compound	symmetry	theory	remark	mean atomic volume [Å^3/atom]
monoclinic Co4GeNiRu3Si3	Pm, #6	HSE06	-	11.4
monoclinic AsSn3Te2	C2/m, #12	PBEsol	-	28.2
Nb3GaN	Cmcm	r2SCAN	-	14.5
YLuCu2C2	Fmmm	PET-OMat-S (machine-learned potential)	-	15.5
Ca2PbBr6	C2/m	r²SCAN+D3(BJ)	-	33.5
PbZn2CdSSe3	Pmm2	PET-OMAD-S (machine-learned potential)	-	26.3
TiCu3Ni2	R3m	EAM (force field)	-	12.7
Ba2HfTiS6	P4mm	r2SCAN	-	23.9
hexagonal GeSi2Ti3Zr3	P-62m, #189	PET-OMAD-S (machine-learned potential)	-	17.4
orthorhombic MgS2Se2Ta2	Pnnm, #58	SOGGA	-	18.7
rhombohedral Cu6Pt	R-3, #148	EAM (force field)	-	11.7
Cu4Zn2TiGeS8	Pm	PET-OMAD-S (machine-learned potential)	-	18.3
AuCu2Sn3	R-3	PET-OMat-S (machine-learned potential)	-	21.0
BaMgAuGe2	F222	PET-MAD-S 1.6 (machine-learned potential)	-	23.1
trigonal Sb2ScY	P-3m1, #164	MACE-MPA-0 (machine-learned potential)	-	28.6
Ir4Bi3AsS4	R3	r2SCAN	-	19.0
trigonal BV2	P-3m1, #164	PBEsol	-	11.1
orthorhombic BeHg3S3Te	Amm2, #38	mBEEF	-	25.0
orthorhombic Hf2Ni3	Cmce, #64	r2SCAN	-	14.8
tetragonal CaO2Y2	I4/mmm, #139	MACE-MPA-0 (machine-learned potential)	doubtful: it relaxed to a cell whose proportions differ from the given one's by over 8%	24.8
Sc3Ru2Ga	P4/mmm	r2SCAN	-	17.2
monoclinic CoSiTi	P21/m, #11	PET-OMat-S (machine-learned potential)	-	13.0
monoclinic Nb2S4Se2W	Cm, #8	r²SCAN+D3(BJ)	-	20.1
tetragonal Fe3LaTa2	P4/mmm, #123	PET-OMat-S (machine-learned potential)	-	16.2
HfCrS2Te2	P2/m	rev-vdW-DF2	-	23.2
tetragonal LaP2Rh2	P4/nmm, #129	PBEsol	-	16.5
rhombohedral CrKTe2	R-3m, #166	MACE-MPA-0 (machine-learned potential)	-	30.1
monoclinic Ba2Li2S5Zr	C2/m, #12	PBEsol	-	22.5
monoclinic Co4MnNi8	C2/m, #12	PBEsol	-	10.5
CaZrV2O8	I-4m2	PBEsol	-	12.5
hexagonal La3NiSn	P63/mmc, #194	PBEsol	-	27.0
monoclinic Nb9TaZr	Cm, #8	LDA	-	17.5